Calculated properties

MnCu4Al5 [P4/mmm]; DFT-PBEsol (remark: doubtful); density of states within about 0.2 eV of the Fermi level 0.351 states/eV per atom
C2H8CdI2N4O2 [#14]; SG4; hole mass (harmonic mean over directions) 2.291 m_e
Cu1 Hf5 Mn4 [#123], [110] axis strained by +2.4%, remaining dimensions unchanged; SOGGA; density of states within about 0.2 eV of the Fermi level 1.071 states/eV per atom; spin polarisation near the Fermi level -40.71 %; largest spin moment on one atom 0.980 μB
Cd4 Se1 Sn2 Te5 [#156]; DFT (LDA); density of states within about 0.4 eV of the Fermi level 0.217 states/eV per atom
Co2 Fe3 Mn1 Pt4 [#25]; HSE03; density of states within about 0.2 eV of the Fermi level 0.316 states/eV per atom; spin polarisation near the Fermi level -35.51 %; largest spin moment on one atom 3.902 μB
Zn3Hg3Se5Te [C2/m]; SCAN+rVV10 (remark: doubtful: it includes the strain energy of another functional's geometry); energy of formation -0.18 eV per atom
Sc4FeZn3 [P4/mmm]; DFT-PBEsol; volume 17.1 Å³ per atom
B1 Ga1 Zr4 [#124]; BLYP; calculated band gap 0.00 eV